Calculated properties

a free-standing (101) film of 8 cation layers cut from polar orthorhombic (Pca21) HfO2, polar axis c, with 2 × (F⁻ added on the positive face and O replaced by F on the negative face) per 36 Å² cell by r²SCAN+rVV10 (remark: not checked against measurements; it may have no barrier to the lower form; only metastable) -> average net cation charge from Bader analysis in cation layer 1, counted from the face with positive bound charge 2.63 e, average net cation charge from Bader analysis in cation layer 2, counted from the face with positive bound charge 2.66 e, average net cation charge from Bader analysis in cation layer 3, counted from the face with positive bound charge 2.66 e, average net cation charge from Bader analysis in cation layer 4, counted from the face with positive bound charge 2.66 e, average net cation charge from Bader analysis in cation layer 5, counted from the face with positive bound charge 2.65 e, average net cation charge from Bader analysis in cation layer 6, counted from the face with positive bound charge 2.65 e